Calculated properties

TlCoIO6 (P312) was studied in r²SCAN+U, where its mass per unit volume equals 7.29 g/cm^3, its ΔE vs. competing phases equals -5 meV atom⁻¹ and its density of states at the Fermi energy equals 0.07 per eV per atom.

Within r²SCAN+rVV10, CsKSnI (F4̄3m) is found to have a mass per unit volume of 3.55 g/cm^3 and a cohesive energy of 2.65 eV/atom.

Within rev-vdW-DF2, ordered AuI₀.₅Br₀.₅ (R3) is found to have a mass per unit volume of 7.70 g/cm^3 and a ΔE vs. competing phases of 54 meV atom⁻¹.

Within r²SCAN, Nb₂Os₃Si (P6₃/mmc) is found to have a mass per unit volume of 14.20 g/cm^3, a ΔE vs. competing phases of 147 meV atom⁻¹, a cohesive energy of 7.23 eV/atom and a density of states at the Fermi energy of 1.01 per eV per atom.

Within r²SCAN, CsScO₂ (Fd3̄m) is found to have a mass per unit volume of 3.81 g/cm^3, a ΔE vs. competing phases of 32 meV atom⁻¹ and a cohesive energy of 5.45 eV/atom.

CaZr₄S₈ (F4̄3m) was studied in PBE, where its mass per unit volume equals 3.44 g/cm^3, its ΔE vs. competing phases equals 80 meV atom⁻¹, its cohesive energy equals 5.56 eV/atom and its density of states at the Fermi energy equals 0.57 per eV per atom.

CaLa₂Te₄ (R3̄m) was studied in PBE, where its mass per unit volume equals 4.95 g/cm^3, its ΔE vs. competing phases equals 89 meV atom⁻¹ and its cohesive energy equals 4.40 eV/atom.

Within r²SCAN+U, La₂MnGeO₆ (Pn3̄) is found to have a mass per unit volume of 6.77 g/cm^3 and a ΔE vs. competing phases of 38 meV atom⁻¹.

LiCuCoF₆ (Pc) was studied in r²SCAN+U, where its mass per unit volume equals 4.23 g/cm^3.

EuRuIrAs2 (P4/nmm) was studied in r²SCAN, where its mass per unit volume equals 10.20 g/cm^3, its cohesive energy equals 5.01 eV/atom and its density of states at the Fermi energy equals 0.55 per eV per atom.

Within r²SCAN+rVV10, LuBiO₃ (Pnma) is found to have a mass per unit volume of 9.27 g/cm^3 and a cohesive energy of 5.71 eV/atom.

Within r²SCAN+U, MgV2F6 (P1) is found to have a mass per unit volume of 3.69 g/cm^3 and a ΔE vs. competing phases of 33 meV atom⁻¹.

Ga₂SnSi₂Te₃ (R3m) was studied in r²SCAN+rVV10, where its mass per unit volume equals 4.98 g/cm^3, its ΔE vs. competing phases equals 52 meV atom⁻¹ and its cohesive energy equals 3.56 eV/atom.

Mo3Mn3C (Fd-3m) was studied in r²SCAN, where its mass per unit volume equals 8.52 g/cm^3, its ΔE vs. competing phases equals 11 meV atom⁻¹, its cohesive energy equals 4.93 eV/atom and its density of states at the Fermi energy equals 0.52 per eV per atom.

HfRu₃B (P4/mbm) was studied in r²SCAN, where its mass per unit volume equals 12.26 g/cm^3, its cohesive energy equals 6.82 eV/atom and its density of states at the Fermi energy equals 0.30 per eV per atom.

Within r²SCAN+rVV10, TeBr₂Cl₂ (I4̄2m) is found to have a mass per unit volume of 3.77 g/cm^3, a ΔE vs. competing phases of 6 meV atom⁻¹ and a cohesive energy of 2.21 eV/atom.